Calculated properties

Ga₄HgInSe₈ (P4̄2m), -1% biaxial strain in the (001) plane by DFT-r2SCAN → theoretical band gap 0.00 eV
VMo2Si3C6 (P3m1), +3% uniaxial strain along [1-100] by DFT-HSE06 → theoretical band gap 0.00 eV